Simulation summary

m-hafnium oxide, Hf-site Sn (Sn(Hf)), in its lowest form at each charge by HSE06 (remark: not checked against measurements) → (+1/0) donor level above the valence band 0.18 eV, pressure derivative of the (+1/0) level position above the valence-band maximum -6 meV/GPa, rate of change with pressure of EC − ET for the (+1/0) level 6 meV/GPa
α-alumina (space group #167), interstitial Rh (Rhᵢ), net spin 1 μB at charge 0 and 0 μB at charge -1 by DD-r²SCAN → (0/-1) acceptor level above the valence band 7.17 eV, (0/-1) acceptor level below the conduction band 2.98 eV
MgO (space group Fm-3m), As on Mg's site by G₀W₀@r²SCAN + r²SCAN relaxation energies (remark: the host's gap may be too narrow; not converged with the cell's size; not checked against measurements) → (+1/0) donor level above the valence band 6.27 eV
HZO (space group #7), missing Zr atom (v(Zr)), net spin 0 μB at charge 0 and 1 μB at charge -1 by r²SCAN (remark: the same atoms are lower as another defect; this method missed its lab check) → (0/-1) acceptor level above the valence band 0.65 eV, (0/-1) acceptor level below the conduction band 3.82 eV
Ru interstitial in a-MgSiO₃, mean over cells' lowest sites by DD-PBE0 on r²SCAN geometries (remark: not checked against measurements; a learned potential made the glass) → (+4/+3) transition level above the valence band 1.60 eV, (+3/+2) triple donor level above the valence band 3.20 eV, (+2/+1) double donor level above the valence band 3.73 eV, (+1/0) donor level above the valence band 5.43 eV, (0/-1) acceptor level above the valence band 5.44 eV
silicon, interstitial As (Asᵢ), net spin 1 μB at charge 0 and 0 μB at charge -1 by HSE06 → (0/-1) acceptor level above the valence band 0.80 eV, (0/-1) acceptor level below the conduction band 0.34 eV
calcium fluoride (space group #225), F-site N (N(F)) by HSE06 (remark: a charge may not be stable; the carriers may be the host's own; the host's gap may be too narrow) → (+4/+3) transition level above the valence band 0.23 eV, (+4/+3) transition level below the conduction band 9.21 eV
alpha-quartz GeO2 (space group P3121), Cr on Ge's site by DD-RSH-CAM (remark: less sure for a partly filled d or f shell; the host's gap may be too wide; this method missed its lab check) → (+2/+1) double donor level above the valence band 1.23 eV, (+2/+1) double donor level below the conduction band 7.44 eV, (+1/0) donor level above the valence band 2.42 eV, (+1/0) donor level below the conduction band 6.24 eV, (0/-1) acceptor level above the valence band 5.66 eV, (0/-1) acceptor level below the conduction band 3.01 eV
cubic diamond (carbon), As–Al defect pair (As(C)–Al(C)), in its lowest form at each charge by HSE06 (remark: the pair may not be bound) → (+1/0) donor level above the valence band 1.12 eV, pressure derivative of the (+1/0) level position above the valence-band maximum 9 meV/GPa, rate of change with pressure of EC − ET for the (+1/0) level -4 meV/GPa
an adatom of Ga on free-standing monolayer GaS by dielectric-dependent range-separated hybrid r²SCAN (remark: such values missed their lab check) → (+1/0) donor level above the valence band 3.04 eV, (+1/0) donor level below the conduction band 1.26 eV, absolute (+1/0) transition level (vacuum level = 0) -4.30 eV, (0/-1) acceptor level above the valence band 3.12 eV, (0/-1) acceptor level below the conduction band 1.17 eV, absolute (0/-1) transition level (vacuum level = 0) -4.21 eV
rhombohedral YOF (space group R-3m), Gd on Y's site by DD-RSH-CAM (remark: the host's gap may be too wide; 4f levels left out) → (+3/+2) triple donor level above the valence band 1.76 eV, (+3/+2) triple donor level below the conduction band 6.76 eV
3R-molybdenum disulfide (space group #160), Mo-site Na (Na(Mo)) by G₀W₀@r²SCAN + r²SCAN+rVV10 relaxation energies (remark: a charge may not be stable; an unsure finite-size correction; not converged with the cell's size; not checked against measurements) → (-2/-3) triple acceptor level above the valence band 1.43 eV